PET-MAD-S 1.6 (machine-learned potential) gives wurtzite CdSe (P63mc) (-1.5% uniaxial strain along [11-20]) (remark: doubtful) a directionally averaged lattice thermal conductivity κ_L at 300 K of 7.136 W m-1 K-1, a lattice contribution to the thermal conductivity normal to the c axis at 300 K of 6.728 W m-1 K-1, a lattice thermal conductivity κ_L along c at 300 K of 7.952 W m-1 K-1 and a κ_l,avg (300 K, no isotope scattering) of 7.309 W m-1 K-1. In the lab, unstrained CdSe (hexagonal, P63mc) shows a thermal conductivity of 0.09 W/(cm K) and a thermal conductivity of 6.9 W/(m K) (single crystal, along c). In the lab, unstrained CdSe (hexagonal, point group 6mm, P63mc) shows a thermal conductivity of 6.2 W/(m K) (single crystal, in the basal plane, 293 K).